DFT results

We ran BEEF-vdW on Mg3Y3Au2Cu (P-62m) (-1.2% biaxial strain in the (11-20) plane) and found that its density of states N(E) averaged over approximately E_F ± 0.2 eV is 0.767 states/eV per atom. We ran LDA (VWN) on AuPd₃ (Cmmm, orthorhombic) and found that its density of states N(E) averaged over approximately E_F ± 0.2 eV is 1.537 states/eV per atom and its Fermi-surface average of v_F is 2.671 10⁵ m/s. We ran AM05 on rock-salt tantalum monocarbide (Fm-3m, cubic) and found that its density of states N(E) averaged over approximately E_F ± 0.2 eV is 0.309 states/eV per atom and its Fermi-surface average of v_F is 9.700 10⁵ m/s. We ran r²SCAN on Pt₄Pd₄Ga (I4/mmm, tetragonal) and found that its density of states N(E) averaged over approximately E_F ± 0.2 eV is 0.958 states/eV per atom, its Hill shear modulus is 56.74 GPa, its Hill-averaged Young's modulus is 156.8 GPa, its stiffness matrix element C11 is 301.1 GPa, its stiffness matrix element C12 is 153.3 GPa and its stiffness matrix element C13 is 203.0 GPa. When VFeGa (I4mm, tetragonal) is calculated with HSEsol, the density of states N(E) averaged over approximately E_F ± 0.2 eV is 0.263 states/eV per atom, the Fermi-surface average of v_F is 3.322 10⁵ m/s, the Hill shear modulus is 91.56 GPa, the Hill-averaged Young's modulus is 241.7 GPa, the stiffness matrix element C11 is 399.2 GPa and the stiffness matrix element C12 is 126.3 GPa. We ran r²SCAN on Ta₆CuP₂ (P-62m, hexagonal) and found that its density of states N(E) averaged over approximately E_F ± 0.2 eV is 0.685 states/eV per atom. When Nb₂PbC (P6₃/mmc, hexagonal) (in the Nb₂GaC lattice) is calculated with OFR2, the density of states N(E) averaged over approximately E_F ± 0.2 eV is 0.410 states/eV per atom. We ran GGA-PBEsol on CrNi₆Sn (P4/mmm, tetragonal) (under uniaxial strain of -1% in the [001] direction) and found that its density of states N(E) averaged over approximately E_F ± 0.2 eV is 0.938 states/eV per atom, its electron spin polarization in an energy window around E_F is 61.64 %, its maximum local spin moment is 1.677 μB, its MCA energy (positive for easy-axis anisotropy) is -0.002 meV atom⁻¹, its magnetocrystalline anisotropy constant K (K > 0 for an easy axis) is -0.025 MJ/m³ and its orbital moment of the most magnetic element is 0.007 μB. When Sc₂Zr₂Se₃S₃ (Pm, monoclinic) is calculated with DFT-LDA (remark: doubtful), the density of states N(E) averaged over approximately E_F ± 0.2 eV is 0.290 states/eV per atom. When Nb2CoCu (I4/mmm) (+3% uniaxial strain along [110], other dimensions held) is calculated with SG4, the density of states N(E) averaged over approximately E_F ± 0.2 eV is 0.966 states/eV per atom. When Zr₄AsSe₅ (C2/m, monoclinic) (ε_biax = +2.4% in the (001) plane, all other strains zero) is calculated with GGA-PBEsol, the density of states N(E) averaged over approximately E_F ± 0.2 eV is 0.425 states/eV per atom, the energy difference ΔE with respect to the unstrained lattice is 13.74 meV atom⁻¹ and the mean in-plane stress (negative in compression) is 3.798 GPa. We ran r²SCAN on dihafnium silicide (Hf₂Si) (I4/mcm, tetragonal) and found that its density of states N(E) averaged over approximately E_F ± 0.2 eV is 0.343 states/eV per atom, its Hill shear modulus is 109.3 GPa, its Hill-averaged Young's modulus is 262.9 GPa, its stiffness matrix element C11 is 274.4 GPa, its stiffness matrix element C12 is 87.23 GPa and its stiffness matrix element C13 is 79.56 GPa. When Ti₂TaAl (P4/mmm, tetragonal) is calculated with r²SCAN, the density of states N(E) averaged over approximately E_F ± 0.2 eV is 1.002 states/eV per atom and the Fermi-surface average of v_F is 3.441 10⁵ m/s. When Co₄Ga₃Sn (R-3m, rhombohedral) is calculated with AM05, the density of states N(E) averaged over approximately E_F ± 0.2 eV is 0.521 states/eV per atom, the electron spin polarization in an energy window around E_F is 29.85 % and the maximum local spin moment is 0.571 μB. When Ba₂SnP₂ (Immm, orthorhombic) is calculated with HSE, the density of states N(E) averaged over approximately E_F ± 0.2 eV is 0.131 states/eV per atom. When Al₄N₂AsSb (Pmm2, orthorhombic) (-1% biaxial strain parallel to (100)) is calculated with GGA-PBEsol, the density of states N(E) averaged over approximately E_F ± 0.2 eV is 0.232 states/eV per atom. When Y₃Ge₇ (Cmmm, orthorhombic) (+1.2% biaxial strain parallel to (001)) is calculated with GGA-PBEsol, the density of states N(E) averaged over approximately E_F ± 0.2 eV is 0.374 states/eV per atom, the energy difference ΔE with respect to the unstrained lattice is 2.405 meV atom⁻¹ and the mean in-plane stress (negative in compression) is 1.636 GPa. We ran GGA-PBEsol on La₂Cu₃Al₄Ge (P-4m2, tetragonal) and found that its density of states N(E) averaged over approximately E_F ± 0.2 eV is 0.416 states/eV per atom. We ran WC on AlB2-type hafnium diboride (under uniaxial strain of +1% in the [0001] direction) and found that its density of states N(E) averaged over approximately E_F ± 0.2 eV is 0.102 states/eV per atom. When Ca₃Ag₄In₂ (C2/m, monoclinic) (under uniaxial strain of -1.2% in the [100] direction) is calculated with GGA-PBEsol, the density of states N(E) averaged over approximately E_F ± 0.2 eV is 0.559 states/eV per atom, the energy difference ΔE with respect to the unstrained lattice is 0.379 meV atom⁻¹ and the applied uniaxial stress (σ > 0 for tension) is -0.465 GPa. We ran GGA-PBEsol on RuPt (Pmma, orthorhombic) and found that its density of states N(E) averaged over approximately E_F ± 0.2 eV is 1.539 states/eV per atom and its Fermi-surface average of v_F is 3.043 10⁵ m/s. When Ta₅CN₄ (R-3m, rhombohedral) (under 6 GPa) is calculated with GGA-PBEsol, the density of states N(E) averaged over approximately E_F ± 0.2 eV is 0.368 states/eV per atom. When Cu₆Si (R-3m, rhombohedral) is calculated with HISS+SOC, the density of states N(E) averaged over approximately E_F ± 0.2 eV is 0.205 states/eV per atom. When Pt₃Se (Cmcm, orthorhombic) (under 12 GPa) is calculated with r²SCAN, the density of states N(E) averaged over approximately E_F ± 0.2 eV is 0.636 states/eV per atom. When LuNb2Al4 (I4/mmm) is calculated with HISS, the density of states N(E) averaged over approximately E_F ± 0.2 eV is 0.283 states/eV per atom. We ran rSCAN on NbSiSe (P4/nmm, tetragonal) (ε_biax = +1.6% in the (001) plane, all other strains zero) and found that its density of states N(E) averaged over approximately E_F ± 0.2 eV is 0.390 states/eV per atom. We ran DFT-LDA on Ag₇Cd (Fmmm, orthorhombic) (in the Ag₇In lattice) and found that its density of states N(E) averaged over approximately E_F ± 0.2 eV is 0.269 states/eV per atom. When V₃Co₇ (C2/m, monoclinic) is calculated with GGA-PBEsol, the density of states N(E) averaged over approximately E_F ± 0.2 eV is 0.970 states/eV per atom. When CaYPd2As2 (P-3m1) is calculated with PBEsol+SOC, the density of states N(E) averaged over approximately E_F ± 0.2 eV is 0.378 states/eV per atom. When ReNi₄Pd₂Zn (P-4m2, tetragonal) is calculated with GGA-PBEsol, the density of states N(E) averaged over approximately E_F ± 0.2 eV is 0.787 states/eV per atom. We ran r²SCAN on B2 cobalt monosilicide (+1% strain along [111], no Poisson relaxation) and found that its density of states N(E) averaged over approximately E_F ± 0.2 eV is 0.410 states/eV per atom, its Fermi-surface average of v_F is 3.007 10⁵ m/s, its electron spin polarization in an energy window around E_F is -56.14 %, its maximum local spin moment is 0.980 μB, its energy difference ΔE with respect to the unstrained lattice is -0.585 meV atom⁻¹ and its applied uniaxial stress (σ > 0 for tension) is 3.458 GPa. When Pt₃Sn (Fm-3m, cubic) is calculated with TM, the density of states N(E) averaged over approximately E_F ± 0.2 eV is 0.459 states/eV per atom and the Fermi-surface average of v_F is 7.638 10⁵ m/s.